First-principles data

| Formula | Symmetry | Theory | Electronic DOS in a window of about ±0.2 eV centered on the Fermi energy [states/eV per atom] | Hill shear modulus [GPa] | E_Hill [GPa] | C11 [GPa] | C12 [GPa] | C13 [GPa] |
|---|---|---|---|---|---|---|---|---|
| Sr3Si5 | P-62m | HSE06 | 0.297 | 36.81 | 88.03 | 105.6 | 24.93 | 22.06 |